Computed values

At the HISS level, an O vacancy with added NH near the interface of amorphous La2O3 on amorphous SiO2 (0.5 Å into the amorphous La2O3 from interface 1) (remark: one site in one model; the passivant doesn't stay bonded at the defect; includes a wider rearrangement of the stack; involves a charge at which the stack's own anions bond to each other; an unsure charge correction; its depth differs with its charge; the same calculation in HSE06 missed its lab check) shows a defect level (+5/+3) above E_V of a-La₂O₃ of 1.96 eV.